TaNI (P3m1), two-dimensional (2D) nanosheet, layer count 1 / PBE+D3(BJ) / density of states within about 0.2 eV of the Fermi energy 0.579 states/eV per atom